Simulation summary

Crystal, Space group, System, Method, Result
TaCu2, Fd-3m, +1.6% biaxial strain in the (110) plane, MACE-MPA-0 (machine-learned potential), "energy relative to the unstrained cell 5.293 meV/atom; mean in-plane stress, positive in tension 3.787 GPa"
Hf2Te, C2/m, under biaxial strain of +1% in the (001) plane, PET-OMat-S (machine-learned potential), "energy relative to the unstrained cell 2.362 meV/atom; mean in-plane stress, positive in tension 1.534 GPa"
In3Al2PSb4, Cm, "+3% shear, axes [010] and [001]", PET-OMat-S+D3(BJ) (machine-learned potential), energy relative to the unstrained cell 1.945 meV/atom; shear stress 0.678 GPa
Nb4Ga3, P6/mmm, "+1% [1-100] uniaxial strain, lateral dimensions fixed", PET-OMAD-S (machine-learned potential), "energy relative to the unstrained cell 1.116 meV/atom; uniaxial stress, positive in tension 2.237 GPa"